{"formula": "(Ba, Nb) co-doped monoclinic HfO₂ (P21/c) with 6.25% Ba and 12.5% Nb on the cation sites", "case": "stress-free, one quasi-random Hf26Nb4Ba2O64 cell", "xc": "r2SCAN+rVV10", "remark": "not checked against measurements", "VRH bulk modulus [GPa]": 162, "arithmetic mean of the Voigt and Reuss shear moduli [GPa]": 85}
{"formula": "HfO₂:(Si,Ti) in the polar Pca2₁ phase, on 6.25% and 6.25% of cation sites respectively", "case": "stress-free, one quasi-random Hf28Si2Ti2O64 cell", "xc": "DFT-r2SCAN", "remark": "not checked against measurements; the polar phase is strongly distorted; uncertain, as one strain is very soft", "VRH bulk modulus [GPa]": 152, "arithmetic mean of the Voigt and Reuss shear moduli [GPa]": 67}
{"formula": "HfO₂:(Ga,V) in the polar Pca2₁ phase, on 9.38% and 9.38% of cation sites respectively", "case": "stress-free, one quasi-random Hf26Ga3V3O64 cell", "xc": "DFT (LDA)", "remark": "not checked against measurements; uncertain, as one strain is very soft", "VRH bulk modulus [GPa]": 202, "arithmetic mean of the Voigt and Reuss shear moduli [GPa]": 81}
{"formula": "baddeleyite-type (P21/c) Hf₀.₅Zr₀.₅O₂ with Ca substituting 3.12% of the cations, dopant-compensating vacancies on 1.56% of the O sites and additional uncompensated vacancies on 1.56% of the O sites", "case": "stress-free, one quasi-random Zr16Hf15CaO62 cell", "xc": "r2SCAN+rVV10", "remark": "not checked against measurements", "VRH bulk modulus [GPa]": 176, "arithmetic mean of the Voigt and Reuss shear moduli [GPa]": 91}
{"formula": "ferroelectric orthorhombic ZrO₂ (space group Pca21) with 3.12% of the anion sites occupied by N and 3.12% by Cl", "case": "stress-free, Zr32O60N2Cl2 cell", "xc": "DFT-r2SCAN", "remark": "not checked against measurements", "VRH bulk modulus [GPa]": 192, "arithmetic mean of the Voigt and Reuss shear moduli [GPa]": 100}
{"formula": "Hf₀.₅Zr₀.₅O₂:(Y,Mo) in the polar Pca2₁ phase, on 12.5% and 6.25% of cation sites respectively", "case": "stress-free, one quasi-random Hf13Zr13Y4Mo2O64 cell", "xc": "DFT-PBEsol", "remark": "not checked against measurements", "VRH bulk modulus [GPa]": 182, "arithmetic mean of the Voigt and Reuss shear moduli [GPa]": 91}
{"formula": "Pca21-phase HfO₂ doped with 6.25% Y and 3.12% Ce (cation-site basis) and containing 1.56% compensating O vacancies (O-site basis)", "case": "stress-free, one quasi-random Hf29Y2CeO63 cell", "xc": "DFT-r2SCAN", "remark": "not checked against measurements", "VRH bulk modulus [GPa]": 211, "arithmetic mean of the Voigt and Reuss shear moduli [GPa]": 105}
{"formula": "12.5 cat% La-doped t-HfO₂ (P42/nmc) with charge-compensating vacancies on 3.12% of the oxygen sites and dopants filling, one after another, neighboring cation layers normal to the polar-phase b axis", "case": "stress-free, Hf28La4O62 cell", "xc": "r2SCAN+rVV10", "remark": "not checked against measurements; the tetragonal cell is distorted, and is tetragonal only on average", "VRH bulk modulus [GPa]": 212, "arithmetic mean of the Voigt and Reuss shear moduli [GPa]": 78}
{"formula": "Hf₀.₅Zr₀.₅O₂:(Ba,Ta) in the polar Pca2₁ phase, on 3.12% and 6.25% of cation sites respectively", "case": "stress-free, one quasi-random Zr15Hf14Ta2BaO64 cell", "xc": "DFT-r2SCAN", "remark": "not checked against measurements", "VRH bulk modulus [GPa]": 197, "arithmetic mean of the Voigt and Reuss shear moduli [GPa]": 103}
{"formula": "ZrO₂:(Ge,Sn) in the polar Pca2₁ phase, on 6.25% and 6.25% of cation sites respectively", "case": "stress-free, one quasi-random Zr28Ge2Sn2O64 cell", "xc": "DFT-PBEsol", "remark": "not checked against measurements; uncertain, as one strain is very soft", "VRH bulk modulus [GPa]": 167, "arithmetic mean of the Voigt and Reuss shear moduli [GPa]": 81}
{"formula": "HfO₂ in the tetragonal P42/nmc phase with S at an anion-site fraction of 6.25%", "case": "stress-free, Hf32O60S4 cell", "xc": "r2SCAN+rVV10", "remark": "not checked against measurements; the tetragonal cell is distorted, and is tetragonal only on average", "VRH bulk modulus [GPa]": 187, "arithmetic mean of the Voigt and Reuss shear moduli [GPa]": 64}
{"formula": "Pca21-phase Hf₀.₅Zr₀.₅O₂ doped with 3.12% Al and 3.12% Gd (cation-site basis) and containing 1.56% compensating O vacancies (O-site basis)", "case": "stress-free, one quasi-random Hf15Zr15AlGdO63 cell", "xc": "DFT (LDA)", "remark": "not checked against measurements", "VRH bulk modulus [GPa]": 218, "arithmetic mean of the Voigt and Reuss shear moduli [GPa]": 104}